SnCs2Te3O12 (R-3m) was studied in r²SCAN, where its V/N equals 15.0 Å3/atom.
Ga3AuPt4La2 (P-4m2) was studied in r²SCAN, where its V/N equals 19.8 Å3/atom.
CuPtFe2 (Cmmm) was studied in r²SCAN, where its V/N equals 13.0 Å3/atom.
Within r²SCAN, CuGdKS3 (Cmcm) is found to have a V/N of 24.2 Å3/atom.
Mg4VPd15 (P4/mmm) was studied in r²SCAN, where its V/N equals 15.0 Å3/atom.
Within r²SCAN+U, MnPmO3 (Pnma) is found to have a V/N of 11.9 Å3/atom.
Sn2GaIn4 (R-3m) was studied in r²SCAN, where its V/N equals 27.3 Å3/atom.
SrAg2GaSi (I4mm) was studied in r²SCAN, where its V/N equals 20.9 Å3/atom.
Within r²SCAN+rVV10, SrBaSb4 (Pm) is found to have a V/N of 33.6 Å3/atom.
Within r²SCAN, ZrCrAgS4 (Imma) is found to have a V/N of 20.6 Å3/atom.
Within r²SCAN+rVV10, RbInGa2I8 (P-3) is found to have a V/N of 43.7 Å3/atom.
Within r²SCAN+rVV10, PuLiBr6 (C2/m) is found to have a V/N of 30.5 Å3/atom.
Within r²SCAN+rVV10, AlMgLa3Te7 (P63) is found to have a V/N of 31.9 Å3/atom.
Within r²SCAN, Zn2Ag3 (I4/mmm) is found to have a V/N of 15.9 Å3/atom.
Within r²SCAN, In2AgBa6N (P21/c) is found to have a V/N of 40.6 Å3/atom.
Within r²SCAN, FeCoAl2 (I4/mmm) is found to have a V/N of 11.9 Å3/atom.
Sn3Ni12Nb (P4/mmm) was studied in r²SCAN, where its V/N equals 12.4 Å3/atom.
Within r²SCAN+rVV10, Ba6AsP3 (R3) is found to have a V/N of 41.4 Å3/atom.
Within r²SCAN, Sc6GeSe3S2 (C2/m) is found to have a V/N of 19.6 Å3/atom.
Within r²SCAN+rVV10, ZrInSe2 (P-3m1) is found to have a V/N of 25.0 Å3/atom.
Within r²SCAN, ThMn2Na3Se6 (C2/m) is found to have a V/N of 24.0 Å3/atom.
HfAgKSeS2 (P21/m) was studied in r²SCAN, where its V/N equals 24.1 Å3/atom.
Na2DyMoO8P (Ibca) was studied in r²SCAN, where its V/N equals 14.3 Å3/atom.
AlPtNiSc (F-43m) was studied in r²SCAN, where its V/N equals 14.8 Å3/atom.
SrLa3Rh (P63/mmc) was studied in r²SCAN, where its V/N equals 38.1 Å3/atom.
Within r²SCAN, K3CmF8 (I4/mmm) is found to have a V/N of 17.0 Å3/atom.
Within r²SCAN, Ag2Pd4La (I4/mmm) is found to have a V/N of 18.2 Å3/atom.
Within r²SCAN+rVV10, CuKP2Se5 (P21/c) is found to have a V/N of 25.4 Å3/atom.
Within r²SCAN, Ga3Zn2 (P-3m1) is found to have a V/N of 17.8 Å3/atom.
Sn2In3Mg3 (Pmmm) was studied in r²SCAN, where its V/N equals 24.0 Å3/atom.
Within r²SCAN+U+rVV10, NiAgNa2Br6 (P1) is found to have a V/N of 26.0 Å3/atom.
CaPtGe3 (I4mm) was studied in r²SCAN, where its V/N equals 19.8 Å3/atom.